Computed values

| Compound | System | Method | Remark | Bader charge of W (ground state) [e] | Bader charge of W (with the core hole, counting its charge) [e] | Range of the initial-state W 4f7/2 shifts over the like atoms (highest less lowest) [eV] |
|---|---|---|---|---|---|---|
| bare W(110) | surface W atom (bonded to 10 W, and to C of the adsorbate; level with the adsorbate-free surface's top heavy atom; one of 2 alike) beside the adsorbed product of the step AlMe3 → AlMe2* + Me*, coverage 0.88 per nm² | r2SCAN on r2SCAN+rVV10 geometries | the product may have lower forms | 0.19 | -0.39 | 0.12 |